DFT (PBEsol) run on ordered Zr0.75Ti0.25Te2, Cl atom occupying a Te lattice site (next to 1 Ti and 2 Zr) in a sheet, on 1 of 24 sublattice sites finished: computed energy gap between occupied and unoccupied states = 0.000 eV
HSE12s run on Sc5SiS4 [I4/m] finished: computed bandgap energy = 0.0 eV
TASK run on Li2H6PtO6 [P-3], isolated sheet, 2L finished: CBM depth below vacuum = 0.8 eV
r²SCAN+rVV10 run on cotunnite hafnium oxide, Fe atom occupying a Hf lattice site, on 1 of 8 sublattice sites finished: energy of substitution = 8.5 eV
DFT (PBEsol) run on Y8Pt3PSe4 [R-3m], neutral Pt interstitial, 32-atom cell, from the pure elements finished: defect formation enthalpy ΔH_f = 0.6 eV
HSEsol run on SnNi6TeSe [I4mm], (100) surface plane, 5.6 Å thick film (remark: doubtful: it includes the strain energy of another functional's geometry) finished: surface energy σ = 1.1 J/m2
SOGGA run on Al2Ag3Sr [P6/mmm], La atom occupying a Sr lattice site, La doping level: 16.7% finished: density of states N(E) averaged over approximately E_F ± 0.4 eV = 0.475 states/eV per atom
PET-OMat-S (machine-learned potential) run on Sr2SbSnP [P2_1/m] (remark: without LO-TO splitting) finished: maximum zone-center phonon frequency (no LO-TO splitting) = 283 cm^-1